First-principles data

Task: estimate the transition-state theory on ωB97M-V//r²SCAN+rVV10 result for the reaction C3H9OSi* + H2O → C3H10OSi + OH* at a full inhibitor layer of (dimethylamino)trimethylsilane (bound by SiMe3(NMe2) + H* → SiC3H9* + C2H7N; 2.7 per nm²) on amorphous MoO3 with 4.1 OH/nm² (model of the native oxide on Mo) (in-plane cell area 1.46 nm², pressure of the gas 10 Pa) (remark: r2SCAN+rVV10 missed its lab check on layers' densities and losses; a higher saddle may lie on the way; one patch of a glass that a learned potential made).
Answer: Arrhenius activation energy of the reaction from the adsorbed state (250 °C) 0.53 eV, log10 of the rate constant of the reaction from the adsorbed state in s⁻¹ (250 °C) 6.8, log10 of the reverse rate constant in s⁻¹ (250 °C) 10.5 and log10 of the reaction probability per collision (250 °C) -6.1

Task: estimate the harmonic transition-state theory on RPBE//rev-vdW-DF2 result for the elementary step CH2OH* → CHOH* + H* at the Al/Co-terminated (110) surface of CoAl.
Answer: log10 of the forward rate constant in s⁻¹ (200 °C) 11.9, log10 of the forward rate constant in s⁻¹ (300 °C) 12.2, log10 of the forward rate constant in s⁻¹ (400 °C) 12.4 and log10 of the backward rate constant in s⁻¹ (300 °C, per site at unit coverages) 8.3

Task: estimate the ωB97M(2)//PBE0-D3(BJ) result for the gas-phase reaction cyclo[CH2CH2CH2CH2CHCH] → cyclo[CH2CH2CH2CHCHCH] + H (remark: not checked against measurements).
Answer: reaction enthalpy at 298 K 352.9 kJ/mol

Q: What does r2SCAN give for Sc at the Σ9 (114)[1-10] symmetric tilt grain boundary in bcc Mo (substituting for Mo 2.1 Å from the boundary plane, one solute atom per 0.84 nm²) (remark: this method missed its lab check)?
A: The segregation energy from a substitutional site in bulk Mo (negative if bound) is -0.14 eV.

Q: What does HSE06 give for an O vacancy (charge +1; the missing O was bonded to 1 Ga and 2 Zn; nearest metals Ga at 1.8 Å, Zn at 2.0 Å, Zn at 2.8 Å, Zn at 3.0 Å and Zn at 3.3 Å) in amorphous In-Ga-Zn-O (In:Ga:Zn = 2:1:1) (remark: not checked against measurements; a learned potential made the glass)?
A: The energy relative to the mean of the two neighbouring charge states (positive if this form is never stable) is 0.59 eV.

Task: estimate the CCSD(T)//ωB97X-D3(BJ) result for the gas-phase dissociative electron attachment e⁻ + GaMe2(iPr) → GaMe(iPr) + CH3⁻ (remark: not checked against measurements).
Answer: thermochemical threshold energy at 0 K 3.18 eV

Q: What does transition-state theory on r²SCAN+rVV10 give for the reaction GeH4(g) → GeH3* + H* (dissociative adsorption) at two neighbouring rebonded atoms at a step's foot (bare Si and bare Si) on H-covered Si(001)-(2×1) with rebonded SB step edges, apart from the reacting sites (4.73 nm² supercell) (remark: this method missed its lab check on barriers)?
A: The log10 of the rate of crossing the barrier in s⁻¹ (from the gas at 1 Torr, per free site, 400 °C) is 3.1, the log10 of the rate of crossing the barrier in s⁻¹ (from the gas at 1 Torr, per free site, 600 °C) is 3.1, the log10 of the rate of crossing the barrier in s⁻¹ (from the gas at 1 Torr, per free site, 800 °C) is 3.1 and the log10 of the rate of crossing the barrier in s⁻¹ (from the gas at 1 Torr, per free site, 1000 °C) is 3.2.

Q: What does G0W0@r²SCAN + r²SCAN relaxation energies give for tungsten at an interstitial site in cubic SrTiO3 (Pm-3m, No. 221) (remark: a lower state may be missing; spin-orbit coupling matters here, and is left out; less sure for a partly filled d or f shell; an unsure finite-size correction; the host's gap is unsure; not converged with the cell's size; not checked against measurements)?
A: The transition level above valence band (+6/+5) is 2.02 eV.

Task: estimate the ωB97M-V//ωB97X-D3(BJ) result for gaseous AuMe(N2) (name: (dinitrogen)(methyl)gold).
Answer: N 2p share of the extra electron's orbital in the relaxed anion 82 %, Au 6s share of the extra electron's orbital in the relaxed anion 6 %, C 2p share of the extra electron's orbital in the relaxed anion 5 %, share of the extra electron's orbital in the relaxed anion that lies outside the free atoms' occupied shells 5 % and root-mean-square radius of the extra electron's orbital in the relaxed anion 1.9 Å

Q: What does scalar-relativistic ωB97M-V give for an isolated F⁰–Ca⁰ atom pair (most stable electronic state found, E = 0 for the dissociated atoms) (remark: not checked against measurements)?
A: The interaction energy (0.9 Å apart) is 50.01 eV, the interaction energy (1 Å apart) is 30.83 eV, the interaction energy (1.1 Å apart) is 18.85 eV, the interaction energy (1.2 Å apart) is 10.64 eV, the interaction energy (1.3 Å apart) is 4.793 eV and the interaction energy (1.4 Å apart) is 0.716 eV.

Task: estimate the PBEsol result for beryllium-doped wurtzite ZnO (25% of cation sites) ((0001) layer biaxially strained by -3%, one quasi-random Zn36Be12O48 structure, one polar domain) (remark: the same calculation in r2SCAN+rVV10 missed its lab check; functionals disagree widely).
Answer: piezoelectric constant d33,f of a clamped film (along its normal) 0.91 pm/V

Q: What does CCSD(T)//ωB97X-D3(BJ) give for the gas-phase dissociative electron attachment e⁻ + ZnMeI → ZnMe⁻ + I (remark: not checked against measurements)?
A: The thermochemical threshold energy at 0 K is 2.64 eV.

Q: What does PBEsol give for the band of the umbrella of SiH3 bonded to C (mixed with the bend of SiH bonded to three C; one mode per cell) at the reacting site after the step SiH4(g) → SiH3* + H* (at two bonded surface atoms (bare Si and bare C)) on otherwise H-covered 4H-SiC(11-20) (1.1 nm² cell) (remark: not checked against measurements; the product may have lower forms; rough, from few k-points)?
A: The infrared intensity (per cell, summed over both in-plane directions) is 40 km/mol.

Task: estimate the harmonic transition-state theory on RPBE//rev-vdW-DF2 result for the NbI5 + SiH3 → NbI4 + SiH3I reaction with all species adsorbed on Si-terminated NbSi2(10-12) (remark: the surface itself rearranges; only an estimate, as no saddle converged).
Answer: log10 of the backward rate constant in s⁻¹ (300 °C, per site at unit coverages) 1.1

Task: estimate the CCSD(T)//ωB97X-D3(BJ) result for the gas-phase dissociation AlH(NHtBu) → AlH + NHtBu (remark: not checked against measurements).
Answer: bond dissociation energy at 0 K 2.81 eV

Task: estimate the DLPNO-CCSD(T)/CBS//B3LYP-D4 plus ωB97M-V/SMD solvation result for the reaction SiF(CH2SiH3)3 + H2O → SiH3(CH3) + SiF(OH)(CH2SiH3)2 in aqueous solution (in pure water, 1 M undissociated molecules, continuum solvation only) (remark: checked against only a few measurements).
Answer: Gibbs energy of reaction at 25 °C -96.1 kJ/mol